DFT results

| Compound | Space group | Case | Theory | Result |
|---|---|---|---|---|
| ordered Ga₀.₂₅Al₀.₇₅P | No. 215 | start: r²SCAN, carriers: electrons | G0W0@r2SCAN, with spin-orbit coupling where it matters, at 300 K | density-of-states mass of the electrons by G0W0 1.05 mₑ |
| (0001)-oriented hexagonal Bi₂Ge₂Te₅ surface | No. 164 | - | r2SCAN+D4 | surface energy 0.12 J/m2 |